Within r2SCAN, Nb3In (Cmcm) is found to have a resistivity at 300 K of 55 μΩ cm.